Ta₂MoSi₂ in P4/mbm, tetragonal, aluminum substitutional on silicon (Al_Si), 1 in 12 by PET-MAD-S 1.6 (machine-learned potential) → substitutional energy 0.7 eV
Cu₂TiTe₃ in P2₁/m, monoclinic, isolated sheet, 2 layers by r2SCAN+D3(BJ) → cleavage energy Ecl 0.4 J/m2
CoIn₈ in P6̄2m, hexagonal, (101̄0) slab, 6.7 Å film by HISS (remark: doubtful) → mean density of states in a window of roughly ±0.2 eV centred on EF 0.494 states/eV per atom
magnesium acetylide (MgC₂) in P4₂/mnm, tetragonal, ruthenium substitutional on magnesium (Ru_Mg), 12.5% Ru by DFT-r2SCAN → a 3.890 angstrom, unit-cell edge length c 4.817 angstrom, ⟨d⟩ from the doped site to its 2 NNs 2.043 angstrom, volume change per atom -4.656 %
cubic zirconium vanadate in Pa3̄, cubic by r2SCAN+rVV10 → formation enthalpy -2.9 eV per atom
InGa6P7 in Imm2, neutral P vacancy (site 3 of 4), 28-atom cell, from the pure elements by SCAN+rVV10 (remark: doubtful: it includes the strain energy of another functional's geometry) → formation energy E_f 3.1 eV
gold (Au), substitutional vanadium dopant, 1 in 27 by PBEsol+DMFT → largest lasting magnetic moment of any d shell in the paramagnetic regime 3.231 μB, maximum instantaneous local moment of a d shell 3.412 μB
B4CO4 in I-4, (110) surface, 8.1 Å film by DFT (LDA) → E_vac − E_VBM 7.2 eV
Ag₆Cu in Fmmm, orthorhombic by BEEF-vdW → mean density of states in a window of roughly ±0.4 eV centred on EF 0.258 states/eV per atom
Ag₂Au₃In in C2, monoclinic by DFT-r2SCAN → average volume per atom 18 Å³/atom
MnPd₁₄Cu in P4/mmm, tetragonal, neutral copper-on-palladium antisite defect (Cu_Pd) (site 1 of 5), 32-atom cell, from the pure elements by PET-OMat-S (machine-learned potential) → formation energy E_f -0.3 eV
Sc₂NS in P6₃/mmc, hexagonal by PET-MAD-S 1.6 (machine-learned potential) → formation enthalpy -2.2 eV per atom
HfV₂Ga₄ in I4/mmm, tetragonal, (101) slab, 12.0 Å film by PET-OMAD-S (machine-learned potential) → γ_surf 1.5 J/m2
Y₂FeC₂ in C2/m, monoclinic by DFT-HSE06 → mean density of states in a window of roughly ±0.2 eV centred on EF 0.308 states/eV per atom, spin polarisation of the electronic states near the Fermi level -30.62 %, maximum local spin moment 2.332 μB
Pb₂SnSSe₂ in Imm2, orthorhombic, (010) slab, 12.0 Å film by DFT-r2SCAN → E_vac − E_VBM 4.5 eV
CaTi₂Ir₃ in P4/mmm, tetragonal, neutral vacant calcium site (Vac_Ca), 54-atom cell by HISS → mean density of states in a window of roughly ±0.4 eV centred on EF 0.348 states/eV per atom
ordered CdS₀.₁₂₅Se₀.₈₇₅ in P3m1, trigonal by DFT-HSE06 → calculated largest spacing between adjacent energy levels near the Fermi level 1.566 eV, calculated E_LUMO − E_HOMO 1.566 eV
In5NP4 in Cm, neutral P vacancy (site 3 of 4), 30-atom cell by M08-SO (remark: doubtful) → net spin magnetisation per cell 0.500 μB, maximum local spin moment 0.129 μB
ScPdNi₄ in F4̄3m, cubic, zirconium substitutional on scandium (Zr_Sc), 1 in 4 by DFT-r2SCAN → a 6.711 angstrom, ⟨d⟩ from the doped site to its 16 NNs 2.814 angstrom, volume change per atom 0.242 %
Sr₄Pt₂Cu₆PbAs₇ in Cm, monoclinic, middle pair by DFT-r2SCAN → minimum Pb–Pb separation 4.441 angstrom
ordered Hf₀.₅Zr₀.₅S₁.₂₅Te₀.₇₅ in Pm, monoclinic by rev-vdW-DF2 → mean density of states in a window of roughly ±0.4 eV centred on EF 0.178 states/eV per atom
Ca2CoTeO6 in P21/c, (010) surface, 5.6 Å film by rMS-RPBEl → E_vac − E_VBM 5.0 eV
ordered Cd₀.₄Zn₀.₆S₀.₄Se₀.₆ in Imm2, orthorhombic by Stillinger-Weber (force field) → B0 67 GPa
Ti₆SnSb₂, (101̄0) slab, about 12 Å thick (on the ordered crystal's own axes), with Zr for the outermost Ti by DFT-r2SCAN → spin polarisation of the electronic states near the Fermi level -5.92 %, maximum local spin moment 1.015 μB